DFT results

crystal & symmetry & case & theory & remark & result \\
\hline
AlAs & F$\bar{4}$3m & Al PKA, one simulation of a primary knock-on atom with 4 bonds to arsenic, 0 K cell of 144 atoms, launched with 24.8 eV roughly 3° off [100] and 53° from head-on toward a bonded neighbor, launch line passing 1.8 Å from the arsenic atom 4.3 Å ahead & r2SCAN molecular dynamics & - & distance between the recoiling atom and its original site 36.62 fs into the recoil 4.12 angstrom; distance between the recoiling atom and its original site 53.39 fs into the recoil 4.47 angstrom; distance between the recoiling atom and its original site 81 fs into the recoil 4.63 angstrom; distance between the recoiling atom and its original site 123.14 fs into the recoil 5.44 angstrom; distance between the recoiling atom and its original site 180.36 fs into the recoil 5.60 angstrom; distance between the recoiling atom and its original site 272.59 fs into the recoil 5.59 angstrom \\
WSe2 & - & recoiling W atom, 2H polytype, bonded to 6 Se, 150-atom cell at 0 K, at r2SCAN+rVV10's lattice, kicked about 3° off [0001], 48° from pointing at a bonded neighbour, on a line that passes 0.2 Å from the Se atom 4.9 Å ahead, one trajectory after a recoil of 17.2 eV & r2SCAN molecular dynamics & - & distance between the recoiling atom and its original site 10.65 fs into the recoil 0.44 angstrom; distance between the recoiling atom and its original site 13.51 fs into the recoil 0.55 angstrom; distance between the recoiling atom and its original site 19.72 fs into the recoil 0.77 angstrom; distance between the recoiling atom and its original site 31.16 fs into the recoil 1.09 angstrom; distance between the recoiling atom and its original site 45.78 fs into the recoil 1.38 angstrom; distance between the recoiling atom and its original site 67.23 fs into the recoil 1.68 angstrom \\
BN & F$\bar{4}$3m & B PKA, 184-atom simulation box at 0 K, individual trajectory at recoil energy 117 eV, 4 bonded N neighbours, impulse along [0.27 -0.77 1] at 48° to the direction towards one of them, B atom 2.5 Å forward along the recoil axis and 0.6 Å off it & r2SCAN molecular dynamics & - & distance between the recoiling atom and its original site 1.98 fs into the recoil 0.89 angstrom; distance between the recoiling atom and its original site 2.99 fs into the recoil 1.33 angstrom; distance between the recoiling atom and its original site 4.57 fs into the recoil 1.97 angstrom; distance between the recoiling atom and its original site 6.99 fs into the recoil 2.76 angstrom; distance between the recoiling atom and its original site 10.09 fs into the recoil 3.69 angstrom; distance between the recoiling atom and its original site 15.13 fs into the recoil 4.77 angstrom \\
GaP & F$\bar{4}$3m & P PKA, 144-atom simulation box at 0 K, one trajectory at recoil energy 20.6 eV, 4 bonded Ga neighbours, knock-on along [-0.2 -1 -0.57] at 29° to the direction towards one of them, Ga atom 2.1 Å forward along the recoil axis and 1.1 Å off it & r2SCAN molecular dynamics & may be off, as a trajectory didn't conserve energy well & distance between the recoiling atom and its original site 436.98 fs into the recoil 2.12 angstrom; distance between the recoiling atom and its original site 654.2 fs into the recoil 2.47 angstrom; distance between the recoiling atom and its original site 977.69 fs into the recoil 2.31 angstrom \\